DFT results

Q: What does r2SCAN+rVV10 give for a freestanding (111)-oriented monoclinic ZrO$_2$ (P21/c) thin film with a thickness of 2 cation layers (49 Å² surface cell, 4 H$_2$O added to each of the top and bottom faces) (remark: not checked against measurements)?
A: The average bond distance in metal layer 1 counting inward from the surface (mean of top and bottom) is 2.142 Å.

Q: What does r2SCAN+rVV10 give for a freestanding ($\bar{1}$11)-oriented monoclinic HfO$_2$ (P21/c) thin film with a thickness of 5 cation layers (44 Å² surface cell, 4 HF added to each of the top and bottom faces) (remark: not checked against measurements)?
A: The average bond distance in metal layer 1 counting inward from the surface (mean of top and bottom) is 2.124 Å, the average bond distance in metal layer 2 counting inward from the surface (mean of top and bottom) is 2.123 Å and the average bond distance in metal layer 3 counting inward from the surface (mean of top and bottom) is 2.125 Å.

Task: estimate the r2SCAN+rVV10 result for a freestanding Hf$_{0.5}$Zr$_{0.5}$O$_2$ membrane with (101) faces and 8 cation layers, derived from the polar oIII polymorph (Pca2_1) (polarization along c, Hf and Zr on alternating planes, (1×2) surface cell of 74 Å² with 1 OH⁻ bound to the positive side and 1 H⁺ to the negative side) (remark: not checked against measurements).
Answer: average nearest-neighbour bond length in cation plane 1 starting from the polarisation's positive face 2.069 Å, average nearest-neighbour bond length in cation plane 2 starting from the polarisation's positive face 2.132 Å, average nearest-neighbour bond length in cation plane 3 starting from the polarisation's positive face 2.136 Å, average nearest-neighbour bond length in cation plane 4 starting from the polarisation's positive face 2.136 Å, average nearest-neighbour bond length in cation plane 5 starting from the polarisation's positive face 2.135 Å and average nearest-neighbour bond length in cation plane 6 starting from the polarisation's positive face 2.139 Å